Calculated properties

r2SCAN+rVV10 run on monoclinic SbTe4 in P21/m, (011) slab (remark: perhaps lowered by a distortion) finished: specific surface energy = 0.31 J/m2
r2SCAN run on orthorhombic Zr2RhIrGeTe in Pmm2, (101) slab (remark: may be polar) finished: specific surface energy = 1.56 J/m2
r2SCAN run on monoclinic Hg2As3P in Pm, (001) slab finished: specific surface energy = 0.10 J/m2
r2SCAN+rVV10 run on Fe2Se3S in Pmn21, (011) surface, no spin (remark: may be polar) finished: specific surface energy = 1.27 J/m2
r2SCAN run on trigonal LuMg2S3 in P-3m1, (10-13) slab finished: specific surface energy = 0.64 J/m2
r2SCAN run on zinc-blende SiC, (331) slab (remark: may be polar) finished: specific surface energy = 3.73 J/m2; vs observed: SiC (hexagonal, P63mc): mean surface energy 3 J/m²
r2SCAN run on orthorhombic Ca3OsN3 in Cmcm, (010) slab finished: specific surface energy = 0.67 J/m2
r2SCAN+U run on orthorhombic MnPdPt2O6 in Cmmm, (310) slab (remark: may be polar) finished: specific surface energy = 1.64 J/m2
r2SCAN+rVV10 run on tetragonal ZnGeAs2 in P-4m2, (112) slab finished: specific surface energy = 0.81 J/m2
r2SCAN run on cubic CsAgGe2Cl6 in Pa-3, (100) slab finished: specific surface energy = 0.07 J/m2
r2SCAN+rVV10 run on tetragonal V3SbO10 in P4/n, (112) slab finished: specific surface energy = 0.60 J/m2
r2SCAN+rVV10 run on Cd2In6Sn2AsP9 in P2, (10-1) surface finished: specific surface energy = 0.90 J/m2
r2SCAN+rVV10 run on K3NaMg2Si2O8 in Pca21, (012) surface finished: specific surface energy = 0.93 J/m2
r2SCAN run on orthorhombic GdMnCu4 in Cmmm, (100) slab finished: specific surface energy = 1.53 J/m2
r2SCAN+rVV10 run on TlBi2SbTe2I6 in C2, (100) surface finished: specific surface energy = 0.21 J/m2
r2SCAN+rVV10 run on trigonal MgSn2Te3 in P-3m1, (01-11) slab finished: specific surface energy = 0.41 J/m2
r2SCAN run on cubic Sr4Ga10Ge13 in I-43m, (310) slab finished: specific surface energy = 0.82 J/m2
r2SCAN run on orthorhombic La3CuAs2Te2 in Fdd2, (331) slab finished: specific surface energy = 0.72 J/m2
r2SCAN run on rhombohedral Sr3Ca3Pb2O8 in R3m, (12-32) slab finished: specific surface energy = 0.58 J/m2
r2SCAN run on orthorhombic La2Bi2Ti3O12 in Aea2, (171) slab finished: specific surface energy = 1.07 J/m2
r2SCAN run on Cs2Rb8Cr11Te16 in Cm, (021) surface finished: specific surface energy = 0.18 J/m2
r2SCAN run on rhombohedral Ca2Rh3Sb in R-3m, (10-17) slab finished: specific surface energy = 1.28 J/m2
r2SCAN run on orthorhombic CaO2 in Immm, (110) slab finished: specific surface energy = 0.58 J/m2
r2SCAN run on hexagonal SrAlSi in P-6m2, (10-12) slab finished: specific surface energy = 0.94 J/m2